DFT results

## ordered Hg0.5Cd0.5Te [P-4m2]
GGA-PBEsol results
bulk modulus: 42 GPa